Simulation summary

rock-salt hafnium mononitride [Fm-3m]; SCAN+rVV10; density of electronic states g(E) within roughly 0.4 eV on either side of the Fermi level: 0.276 states/eV per atom
SrBa2Cl6 [Immm], (100) slab, 10.1 Å thick; DFT-PBEsol; calculated direct band gap: 4.827 eV
Sc3Zn2Ga [P-3m1], (11-20) surface, 7.0 Å film; hybrid DFT (HSE06); density of electronic states g(E) within roughly 0.2 eV on either side of the Fermi level: 0.591 states/eV per atom
CsCaP [P4/nmm], K substituting for Ca, 1 in 8; r2SCAN+rVV10; net spin magnetization integrated over the cell: 1 Bohr magnetons; maximum spin magnetic moment on a single atom: 0.166 Bohr magnetons
Zn3Mg3S5Se [P1]; hybrid DFT (HSE06); calculated band gap: 3.71 eV
Cu4Ni4Pt [I4/mmm], (100) slab, 7.6 Å thick; HSE03 (remark: doubtful); magnetic moment: 0.45 Bohr magnetons per atom
ordered CdS0.2Se0.2Te0.6 [R3m]; hybrid DFT (HSE06); calculated band gap: 1.00 eV
CoPTe [Pmn21], neutral Te-on-P antisite, 24-atom cell; DFT (r2SCAN); density of electronic states g(E) within roughly 0.4 eV on either side of the Fermi level: 0.342 states/eV per atom